Calculated properties

An O atom (bonded to 3 Ga; to 3 Ga and 1 Zn without the defect; 3.85 Å from the defect) at an O vacancy with one H 3.3 Å away (charge -1; as H on metal; the missing O was bonded to 2 Ga and 1 Zn; the metals nearest to the vacant site are In at 1.5 Å, Ga at 1.8 Å, Zn at 2.1 Å, In at 3.2 Å and Ga at 3.3 Å) in In-Ga-Zn oxide (amorphous, 1:2:1 metal atomic ratio) was studied in r²SCAN (remark: not checked against measurements; a learned potential made the glass; metals trap two of the electrons, and in HSE06 such forms are almost never as stable as charge +1; without the cell's charged background, about 0.2 eV higher per unit of positive charge; with the core hole its sign may differ), where its initial-state O 1s binding-energy shift (relative to its element's mean in the defect-free film) equals -0.19 eV and its initial-state O 1s binding-energy shift (relative to the same atom without the defect) equals -0.14 eV.

Within r²SCAN+rVV10, a free-standing (-111) film of 6 cation layers cut from monoclinic (P21/c) ZrO2 (bare, doped with 1 Ge for Zr per 44 Å² cell, dopants in the middle layers) (remark: not checked against measurements) is found to have a mean change on doping in the bond vectors of cation layer 1 (counted from the surface, mean of both faces) of 0.06 Å, a mean change on doping in the bond vectors of cation layer 2 (counted from the surface, mean of both faces) of 0.08 Å and a mean change on doping in the bond vectors of cation layer 3 (counted from the surface, mean of both faces) of 0.18 Å.

The band of the bend of OH bonded to Si (2 modes per cell) at the reacting site after the step Hf-O-H* + GaMe3 → Hf-O-GaMe2* + CH4 (earlier: HfCl4 binds at O-H and loses Cl as HCl, then H2O replaces the grafted group's Cl with OH, releasing HCl (three times)) on α-cristobalite SiO2(101) with 4.9 single silanols per nm² (1.6 nm² cell) was studied in r²SCAN+rVV10 (remark: such values missed their lab check in r2SCAN+rVV10; the product may have lower forms), where its harmonic wavenumber of the band's lowest mode equals 1021 cm-1, its harmonic wavenumber of the band's highest mode equals 1054 cm-1, its harmonic wavenumber (as seen by a field normal to the surface) equals 1054 cm-1 and its harmonic wavenumber (as seen by a field parallel to the surface) equals 1024 cm-1.

WCl2F4 + HCl → WCl3F3 + HF (gas-phase protonolysis) was studied in ωB97X-D3(BJ), where its W-Cl distance (new bond in the first product) equals 2.26 Å, its W-Cl Mayer bond order (new bond in the first product) equals 1.23, its Hirshfeld charge on the W in the first product equals 0.76 e, its H-F distance (new bond in the second product) equals 0.93 Å and its H-F Mayer bond order (new bond in the second product) equals 0.97.

Within HSE06-D3//r²SCAN+rVV10, CoCp2 adsorbed on bare bixbyite Y2O3(111) (intact molecule, surface coverage 0.52 nm^-2) (remark: not checked against measurements; partly dissociated, with a bond stretched by over 18%) is found to have an adsorption energy (negative if bound) of -1.57 eV.

a vacant Ge site near the interface between a SiO2 layer and the underlying Si0.75Ge0.25(001) held at the in-plane lattice constant of Si (distance into Si0.75Ge0.25 from interface 2: 4.7 Å, first coordination shell of 1 Ge and 3 Si) was studied in HSE06 (remark: one site in one model; one charge is only metastable; a nearby site is lower; a lower state of another sort isn't counted; this method missed its lab check), where its transition level above valence band of Si0.75Ge0.25 (+1/0) equals -0.07 eV, its transition level below conduction band of Si0.75Ge0.25 (+1/0) equals 0.98 eV, its transition level above valence band of amorphous SiO2 (+1/0) equals 4.33 eV and its transition level below conduction band of amorphous SiO2 (+1/0) equals 3.14 eV.

near-interfacial V_O defect with one N atom added, a-SiO2 on a-InGaZnO4 (in the amorphous InGaZnO4, 1.2 Å away from interface 2) was studied in TASK (remark: one site in one model; the glass itself may hold the carrier; the defect moves or rebonds away from this site; includes a wider rearrangement of the stack; an unsure charge correction; the same calculation in HSE06 missed its lab check), where its transition level above valence band of amorphous InGaZnO4 (+5/+4) equals 0.61 eV.

A Cl interstitial defect (Cl_i) in Ti (titanium) in P63/mmc, hexagonal (lowest-energy site, Cl coordinated by 6 Ti) was studied in r²SCAN, where its Bader charge of Cl equals -1.41 e and its Bader volume of Cl equals 16.8 Å³.

An O atom (bonded to 2 Ga and 1 Zn at 1.82 to 1.98 Å) in amorphous In-Ga-Zn oxide (In:Ga:Zn = 1:1:2) (defect-free, quenched sample 8) was studied in HSE06 on r²SCAN geometries (remark: such values missed their lab check; a learned potential made the glass), where its quadrupole coupling C_Q of ¹⁷O equals 6.04 MHz.

the fourth intermediate in the aqueous cleavage of the Si-O bond of SiF3-OHf(OH)3 (a cluster model of a silicate of Hf) by HF (3 further explicit waters, etchant at 1 mol/L, associative path; at this point: adduct) was studied in B3LYP-D4/C-PCM, where its Si-O distance (bond to the leaving group) equals 1.845 Å.

Within DD-r²SCAN, substitutional W (W_C) in C (carbon) in Fd-3m, cubic (total magnetization (μB): 2 for q = 0, 1 for q = -1) (remark: such values missed their lab check) is found to have a vertical emission energy if radiative (electron capture at charge 0) of 1.07 eV, a vertical photoionization energy (electron release from charge -1) of 1.13 eV, a vertical emission energy if radiative (hole capture at charge -1) of 4.46 eV and a vertical photoionization energy (hole release from charge 0) of 4.51 eV.

Within HSE06, a P substitutional on Bi (P_Bi) in rhombohedral bismuth triselenide in R-3m, rhombohedral (each chemical potential set to the energy per atom of the pure element) (remark: not checked against measurements) is found to have a formation energy with Fermi level in mid gap of 1.14 eV, a most stable charge with Fermi level in mid gap of 0.00 e, a formation energy with Fermi level at valence band top (charge +2) of 0.97 eV and a formation energy with Fermi level at valence band top (charge 0) of 1.14 eV.

interstitial H in amorphous In-Ga-Sn oxide (In:Ga:Sn = 4:1:1) was studied in HISS (remark: a learned potential made the glass; not checked against measurements; in r2SCAN it would probably ionise first at most sites), where its standard deviation over sites of the lowest single-hop barrier (charge -1, H moves among the metals) equals 0.44 eV.

An In atom (bonded to 6 O; 3.61 Å from the defect) at an O vacancy holding one H (charge +1; as H on metal; the missing O was bonded to 2 In and 2 Zn; nearest metals Zn at 1.9 Å, In at 2.1 Å, Zn at 2.6 Å, In at 3.0 Å and In at 3.6 Å) in amorphous In-Zn oxide (In:Zn = 1:1) was studied in HSE06 on r²SCAN geometries (remark: such values missed their lab check, which had only other elements; a learned potential made the glass), where its quadrupole coupling C_Q of ¹¹⁵In equals 146 MHz.

Within HISS, Au on Zr's site in monoclinic ZrO2 in P21/c (net spin 1 μB at charge +2 and 0 μB at charge +1, in a metastable form at charge +1) (remark: such values missed their lab check) is found to have a relaxation energy (charge +2, from the geometry of charge +1) of 1.27 eV, a Huang Rhys factor (charge +2, from the geometry of charge +1) of 31, an effective phonon energy (charge +2, along the +2/+1 configuration coordinate) of 36 meV, a relaxation energy (charge +1, from the geometry of charge +2) of 1.35 eV, a Huang Rhys factor (charge +1, from the geometry of charge +2) of 31 and an effective phonon energy (charge +1, along the +2/+1 configuration coordinate) of 39 meV.

Within rev-vdW-DF2, solid Mg2(C10H18N2P)4 (C10H18N2P has SMILES CC(C)(C)c1n[n-]c(C(C)(C)C)p1) (P21/c molecular crystal, primitive cell of 2 formula units, disorder represented by an ordered model) is found to have a mean Mg-N bond length of 2.067 Å, a shortest intermolecular C-H contact of 2.80 Å, a shortest intermolecular P-H contact of 2.93 Å and a shortest intermolecular H-H contact of 2.26 Å.